Computed values

r2SCAN run on Ca3Zn6Sn5 in Pmmn finished: cell volume per atom = 22.5 Å3/atom
HSE06 run on PaTiI6 in P-31m finished: maximum absolute site-projected moment within Ti spheres = 1.57 μ_B, maximum absolute site-projected moment within Pa spheres = 1.07 μ_B
r²SCAN+rVV10 run on Ra2OI2 in Ibam finished: NN Ra–O separation = 2.59 angstrom, NN Ra–I separation = 3.68 angstrom
r²SCAN+rVV10 run on Cs2RuO3 in P-62c finished: formation energy from the elements = -1.43 eV atom⁻¹